Formula; Symmetry; Functional; Optical dielectric constant (real part, 633 nm); Imaginary permittivity ε″ at 633 nm
orthorhombic In2 La3 Pd2 Rh1 Sn1; Amm2; r2SCAN meta-GGA; 0.29; 16
tetragonal As1 Ir1 O4; I4_1md; r2SCAN meta-GGA; 6.2; 4.0
orthorhombic Ag4 Pr3 Sn4; Immm; r2SCAN meta-GGA; 7.0; 18
tetragonal Mo3 Ta1 W2; P4/mmm; r2SCAN meta-GGA; -2.0; 23
Ti3NiGa2C; Fd-3m; r2SCAN meta-GGA; 0.42; 19
Sc2Zn3In3; P-6m2; r2SCAN meta-GGA; -5.7; 23
hexagonal Bi1 C2 Sc4 Sn1; P-6m2; r2SCAN meta-GGA; 0.06; 19
orthorhombic Cu2 Hf1 Si1; Cmcm; r2SCAN meta-GGA; 4.2; 24
trigonal Cu3 Hf2 In2 Ni1; P3m1; r2SCAN meta-GGA; 11; 20
Sc4Ru2PdSn; R-3m; r2SCAN meta-GGA; 2.3; 11
TaRhIrAl; I-4m2; r2SCAN meta-GGA; 14; 19
orthorhombic Ag1 Se2 Te1; Pmn2_1; r2SCAN+rVV10; 8.5; 6.5
monoclinic As1 Sb3 Se2 Y6; C2/m; r2SCAN+rVV10; 8.3; 6.5
monoclinic C8H4Cl2S8; C2/m; r2SCAN+rVV10; 3.3; 0.77
tetragonal Mo1 Nb4 W5; P4/mmm; r2SCAN meta-GGA; -3.5; 23
tetragonal Fe4 V1; I4/m; r2SCAN meta-GGA; 7.1; 23
cubic Al12 Mo1; Im-3; r2SCAN meta-GGA; -12; 50
MgPt; Pm-3m; r2SCAN meta-GGA; -12; 15
V3W3Sn2; R32; r2SCAN meta-GGA; 2.3; 33
cubic Be13 U1; Fm-3c; r2SCAN meta-GGA; 2.7; 17
Sc2Ni2Bi; P4/mbm; r2SCAN meta-GGA; 1.7; 23
tetragonal Al4 Ca1; I4/mmm; r2SCAN meta-GGA; 6.2; 35
rhombohedral Hf6 In1 N1; R-3; r2SCAN meta-GGA; 0.74; 20
orthorhombic La1 S3 Zr1; Cmcm; r2SCAN meta-GGA; 3.2; 3.5